1. Fe(SeO4)F (space group C2/c): r2SCAN+U Fe phonon band center 253 cm^-1, Se phonon band center 341 cm^-1, O phonon band center 452 cm^-1, F phonon band center 291 cm^-1
2. Zn3WN4 (space group I-42m): r²SCAN Zn phonon band center 175 cm^-1, W phonon band center 198 cm^-1, N phonon band center 555 cm^-1
3. Bi2GeS4 (space group Pnma): r2SCAN+rVV10 Bi phonon band center 75 cm^-1, Ge phonon band center 111 cm^-1, S phonon band center 203 cm^-1
4. TiOF2 (space group C222_1): r2SCAN+rVV10 Ti phonon band center 346 cm^-1, O phonon band center 431 cm^-1, F phonon band center 315 cm^-1
5. Sn3GeTe4 (space group R3m): r2SCAN+rVV10 phonon band center 86 cm^-1, T_D derived from the average phonon frequency 165 K, largest gap in the phonon spectrum 0 cm^-1, energy of zero-point lattice vibrations 16.0 meV atom⁻¹, specific heat at constant volume at 298 K 0.209 J g⁻¹ K⁻¹
6. RbSeH (space group P2_1/m): r2SCAN+rVV10 Rb phonon band center 69 cm^-1, H phonon band center 990 cm^-1, Se phonon band center 80 cm^-1
7. Y2SiO5 (space group Pnma): r²SCAN Y phonon band center 194 cm^-1, Si phonon band center 495 cm^-1, O phonon band center 466 cm^-1
8. CuGaTeS (space group Cc): r²SCAN Cu phonon band center 120 cm^-1, Ga phonon band center 168 cm^-1, Te phonon band center 123 cm^-1, S phonon band center 267 cm^-1
9. Ga2SeS (space group P-3m1): r2SCAN+rVV10 Ga phonon band center 175 cm^-1, Se phonon band center 159 cm^-1, S phonon band center 254 cm^-1
10. NiCo3F8 (space group P1): r2SCAN+U Ni phonon band center 228 cm^-1, Co phonon band center 211 cm^-1, F phonon band center 281 cm^-1
11. SrTe3O8 (space group P4_2/m): r²SCAN Sr phonon band center 123 cm^-1, Te phonon band center 206 cm^-1, O phonon band center 433 cm^-1
12. Ni3GeSe2S2 (space group C2): r²SCAN Ni phonon band center 160 cm^-1, Ge phonon band center 181 cm^-1, Se phonon band center 161 cm^-1, S phonon band center 275 cm^-1
13. La2(SeO4)3 (space group R-3c): r²SCAN La phonon band center 134 cm^-1, Se phonon band center 344 cm^-1, O phonon band center 412 cm^-1
14. Ba3(PSe4)(PO4) (space group P-1): r²SCAN Ba phonon band center 85 cm^-1, P phonon band center 505 cm^-1, O phonon band center 466 cm^-1, Se phonon band center 125 cm^-1
15. olivine-type CaMnSiO4: r2SCAN+U Ca phonon band center 230 cm^-1, Mn phonon band center 182 cm^-1, Si phonon band center 579 cm^-1, O phonon band center 465 cm^-1
16. CuSbF7 (space group Imma): r²SCAN Cu phonon band center 206 cm^-1, Sb phonon band center 241 cm^-1, F phonon band center 312 cm^-1
17. ZrTa(PO4)3 (space group R3c): r²SCAN Zr phonon band center 242 cm^-1, Ta phonon band center 187 cm^-1, P phonon band center 659 cm^-1, O phonon band center 509 cm^-1
18. Ni(VO)2(PO4)2 (space group P2_1/c): r2SCAN+U Ni phonon band center 222 cm^-1, V phonon band center 348 cm^-1, P phonon band center 646 cm^-1, O phonon band center 506 cm^-1
19. Ba2CoSi2O7 (space group C2/c): r2SCAN+U Ba phonon band center 100 cm^-1, Co phonon band center 210 cm^-1, Si phonon band center 582 cm^-1, O phonon band center 464 cm^-1
20. Ce2(CN2)N2 (space group P-3m1): r²SCAN Ce phonon band center 156 cm^-1, C phonon band center 828 cm^-1, N phonon band center 475 cm^-1
21. HgCdSe2 (space group P-4m2): r2SCAN+rVV10 phonon band center 112 cm^-1, T_D derived from the average phonon frequency 216 K, largest gap in the phonon spectrum 23 cm^-1, energy of zero-point lattice vibrations 20.9 meV atom⁻¹, specific heat at constant volume at 298 K 0.205 J g⁻¹ K⁻¹
22. La5Sn2O12 (space group C2/m): r²SCAN phonon band center 281 cm^-1, T_D derived from the average phonon frequency 539 K, largest gap in the phonon spectrum 12 cm^-1, energy of zero-point lattice vibrations 52.3 meV atom⁻¹, specific heat at constant volume at 298 K 0.354 J g⁻¹ K⁻¹
23. Nd2CoPtO6 (space group P2_1/c): r2SCAN+U Nd phonon band center 137 cm^-1, Co phonon band center 216 cm^-1, Pt phonon band center 193 cm^-1, O phonon band center 418 cm^-1
24. RbCeS2 (space group R-3m): r2SCAN+rVV10 Rb phonon band center 82 cm^-1, Ce phonon band center 113 cm^-1, S phonon band center 199 cm^-1